Calculated properties

Zr8Ga4B3C (space group R-3m) was studied in PET-OMAD-S (machine-learned potential), where its B0 equals 112 GPa.
Within DFT-PBEsol, a Ti-on-Y substitution (3-fold site) in orthorhombic Ir2PbY5 (space group Fmmm) (1/20 substitution) is found to have an electronic density of states near the Fermi level (within about 0.4 eV) of 0.965 states/eV per atom.
The (010) face of orthorhombic SiY3 (space group Pnma) (4.5 Å thick film) was studied in DFT-r2SCAN, where its surface energy γ equals 1.20 J/m2.
The (100) face of orthorhombic La2O6W (space group Pmn2_1) (11.0 Å thick film) was studied in BLYP, where its E_vac − E_CBM equals 3.78 eV.
rhombohedral Co3NiPt3 (space group R3m) was studied in EAM (force field), where its volume equals 12.8 Å3/atom.
tetragonal ordered Mg0.5Cd0.5Se (space group I-42d) was studied in DFT-HSE06, where its B0 equals 49 GPa.
Within AM05, the (100) face of tetragonal Cd2S4SeZn3 (space group I-4m2) (3.9 Å thick film) (remark: doubtful: it includes the strain energy of another functional's geometry) is found to have a surface energy γ of 0.37 J/m2.
The (11-20) face of trigonal Mo4Ta2W3 (space group P-3m1) (6.7 Å thick film) was studied in PET-OMat-S (machine-learned potential), where its surface energy γ equals 2.96 J/m2.
A neutral missing Ga atom (next to 3 P and 1 Sb) in tetragonal ordered GaP0.8Sb0.2 (space group I-4) (relative to the pure elements, supercell of 30 atoms) was studied in DFT-r2SCAN, where its formation enthalpy equals 3.87 eV.
trigonal Cl2PRh (space group P3m1) was studied in vdW-DF2, where its B0 equals 36 GPa.
Within HSE03, the (101) face of tetragonal FMnRaSb (space group P4/nmm) (8.2 Å thick film) (remark: not the ground state) is found to have a net spin moment of 1.23 μB/atom.
orthorhombic Ca2HfIr4Zr3 (space group C222) was studied in DFT-HSE06 (remark: doubtful: it includes the strain energy of another functional's geometry), where its ΔE_mix vs. I4/mmm CaHf2Ir2 and I4/mmm CaZr2Ir2 equals 0.719 meV/atom.
Within DFT-PBEsol, the (110) surface of MoGaO4 (space group I41md) (6.9 Å film) (remark: doubtful) is found to have a surface energy γ of 0.85 J/m2.
The (101) surface of Ag9Cu (space group P4/m) (10.1 Å film) was studied in DFT-r2SCAN, where its electronic density of states near the Fermi level (within about 0.2 eV) equals 0.272 states/eV per atom.
Within r2SCAN+D3(BJ), trigonal ClSbTe (space group P3m1) is found to have an electron effective mass m* of 0.18 m0.
Within DFT-r2SCAN, a neutral Ti-on-Ta antisite in Ti2Ta3Ge3 (space group P63/mcm) (32-atom cell) is found to have an average outward relaxation of the first-neighbor shell around the defect of 0.034 Å.
Within LAK, rhombohedral ordered Sn0.25Si0.25Ge0.5 (space group R3m) is found to have an electronic density of states near the Fermi level (within about 0.4 eV) of 0.035 states/eV per atom.
The (010) face of orthorhombic Ga5NiSc6 (space group Cmmm) (13.9 Å thick film) was studied in r2SCAN+rVV10, where its electronic density of states near the Fermi level (within about 0.2 eV) equals 0.555 states/eV per atom.
Within optPBE-vdW, an Ag-on-Cu substitution in orthorhombic CuPdSn4 (space group Fmmm) (1/4 substitution) (remark: doubtful: it includes the strain energy of another functional's geometry) is found to have a substitution energy of -0.17 eV.
A neutral missing Zn atom in rhombohedral CdIn4O8Zn (space group R3m) (simulation box of 56 atoms) was studied in DFT-r2SCAN, where its average outward relaxation of the first-neighbor shell around the defect equals 0.358 Å and its maximum host-atom displacement equals 0.397 Å.
Within HSE03, monoclinic ordered Fe2Se0.5S2.5 (space group C2) (remark: doubtful) is found to have a calculated energy gap of 0.32 eV.
Within optB86b-vdW, the (110) face of cubic MoRhTaTi (space group F-43m) (11.1 Å thick film) (remark: doubtful: it includes the strain energy of another functional's geometry) is found to have a surface energy γ of 2.82 J/m2.
Within DFT-r2SCAN, the (010) face of monoclinic BiS6Sc3 (space group P2_1/m) (5.6 Å thick film) is found to have an E_vac − E_CBM of 4.44 eV.
The (110) face of monoclinic BiCuSnTe3 (space group P2_1/m) (7.7 Å thick film) was studied in DFT-PBEsol, where its average nearest-neighbor distance ⟨dNN⟩ equals 2.750 Å, its separation of the film's two opposite outermost atomic planes equals 6.743 Å and its minimum interatomic distance equals 2.494 Å.